| Crystal | Symmetry | System | Functional | Remark | Surface energy [J/m2] |
|---|---|---|---|---|---|
| La3Pd2CuIn3(10-10) slab | P-62m | slab thickness = 6.6 Å | DFT (PBEsol) | - | 1.19 |
| MgPt3 | Pm-3m | (111) surface, 11.3 Å film | r2SCAN+D3(BJ)+SOC | doubtful: it includes the strain energy of another functional's geometry | 2.10 |
| CoNiAl6(11-20) slab | R3m | slab thickness = 4.1 Å | r2SCAN+rVV10 | doubtful: it includes the strain energy of another functional's geometry | 1.47 |
| BaAu6Ge(10-10) slab | R-3m | slab thickness = 9.8 Å | r2SCAN meta-GGA | - | 0.62 |
| CsPdBr3(010) slab | C2/m | slab thickness = 10.7 Å | HSE06 hybrid DFT | - | 0.04 |
| Hf4FeSi(101) slab | P4/mcc | slab thickness = 6.1 Å | GAM | doubtful: it includes the strain energy of another functional's geometry | 2.49 |
| PtAu3(11-20) slab | R-3m | slab thickness = 4.3 Å | DFT-LDA | doubtful: it includes the strain energy of another functional's geometry | 2.06 |
| Ba5Sr2 | R-3m | (11-20) surface, 6.8 Å film | BEEF-vdW | doubtful: it includes the strain energy of another functional's geometry | 0.34 |